Computed values

[HISS] β-Ga₂O₃ (space group C2/m), phosphorus on the oxygen site, on O bonded to 3 Ga at 1.87 Å on average, magnetization 1 μB per cell at charge +2 and 0 μB per cell at charge +1, not the lowest-energy form at charge +2 (remark: one charge is never the lowest (negative U); such values missed their lab check): vertical emission energy if radiative (electron capture at charge +2) = 2.49 eV, vertical photoionization energy (electron release from charge +1) = 4.98 eV
[HSE] ordered Hf₀.₅Zr₀.₅O₂ (space group Pc), carbon on the oxygen site, O site, 2 Hf + 2 Zr neighbours at a mean 2.19 Å, net moment 0 μB at charge +2 and 1 μB at charge +1, metastable form at charge +1 (remark: it has rearranged away from the named sites; one charge is never the lowest (negative U); such energies were too low in their lab check): vertical emission energy if radiative (electron capture at charge +2) = 0.23 eV, vertical photoionization energy (electron release from charge +1) = 2.32 eV
[DD-r²SCAN] monoclinic HfO₂, fluorine on the oxygen site paired with barium on the hafnium site, O sublattice position coordinated by 3 Hf atoms, mean separation 2.08 Å, total spin magnetization 1 μB (charge state 0), 0 μB (charge state -1) (remark: one charge is never the lowest (negative U); the host also self-traps holes; such values missed their lab check): vertical emission energy if radiative (hole capture at charge -1) = 0.52 eV, vertical photoionization energy (hole release from charge 0) = 3.53 eV
[r²SCAN] bixbyite O₃Y₂, vanadium on the yttrium site, Y sublattice position coordinated by 6 O atoms, mean separation 2.28 Å, total spin magnetization 1 μB (charge state +1), 2 μB (charge state 0) (remark: the host also self-traps holes; such energies were too low in their lab check): vertical emission energy if radiative (hole capture at charge 0) = 1.18 eV, vertical photoionization energy (hole release from charge +1) = 3.31 eV